Simulation summary

Formula & Symmetry & Functional & Remark & Formation energy per atom [eV per atom] & experiment \\
\hline
monoclinic LuScTa$_2$O$_8$ & C2 & PBE & - & -3.16 & - \\
cubic CoCuAl & F-43m & r2SCAN & - & 0.28 & - \\
trigonal ScInAl$_2$O$_6$ & P-3m1 & SevenNet-0 (machine-learned potential) & - & -2.81 & - \\
monoclinic Ni$_7$AuIn$_4$ & P2/m & r2SCAN & - & -0.06 & - \\
NbN & Fm-3m & r2SCAN & - & -1.16 & NbN (phase not stated): formation enthalpy -56.2 kcal/mol (298 K) \\
NaSrTa2O6 & Cmmm & PBE & doubtful: it includes the strain energy of another functional's geometry & -2.87 & - \\
rhombohedral ordered Cd$_{0.5}$Zn$_{0.5}$SnO$_3$ & R3 & PBEsol & - & -1.56 & - \\
TaMnMoP3 & R3 & r2SCAN & doubtful: it includes the strain energy of another functional's geometry & -0.61 & - \\
monoclinic Cu$_7$In$_3$ & C2 & PET-OMat-S (machine-learned potential) & - & 0.06 & Cu7In3 (δ, P-1): formation enthalpy -85 kJ/mol \\
monoclinic LuNbO$_4$ (lutetium niobate) & P2$_1$ & PBE & - & -3.07 & - \\
monoclinic HfPtS$_2$Te$_2$ & Cm & PBEsol & - & -0.75 & - \\
tetragonal Co$_6$FeNi$_7$ & P4/mmm & PBE & - & 0.12 & - \\